{"formula": "YAl7N8", "sg": "Cm", "case": "Mg on Y's site", "xc": "r2SCAN with HSE06 band edges", "remark": "further charges may be stable; Its formation energy is below zero at every Fermi level, so either the crystal takes up this defect in bulk, or a competing phase that would limit it isn't listed", "unpaired electron count at charge 0": 1, "unpaired electron count at charge -1": 0.00}
{"formula": "monoclinic Mg₂TeSe", "sg": "Cm", "case": "vacancy on the selenium sublattice (V_Se), on the 2a site, fractional coordinates 0.93, 0, 0.29", "xc": "r2SCAN+rVV10 with HSE06 band edges", "remark": "further charges may be stable", "unpaired electron count at charge +2": 0.00, "unpaired electron count at charge 0": 0.00, "unpaired electron count at charge -1": 1}